| Formula | Symmetry | System | Functional | Remark | Phonon frequency at 50% cumulative lattice thermal conductivity [THz] | Phonon mean free path Λ corresponding to a normalized cumulative thermal conductivity of 50% [nm] |
|---|---|---|---|---|---|---|
| zinc-blende aluminum phosphide | No. 216 | Si-on-Al substitution (Si_Al), charge +1, no free-carrier scattering, 1e20 defects/cm³, 300 K, relaxation-time approximation | PBEsol (partly with r2SCAN force constants) + T-matrix and Boltzmann transport | the same calculation in r2SCAN missed its lab check on dopants that give free carriers; the defect's scattering is probably a little low | 2.5 | 340 |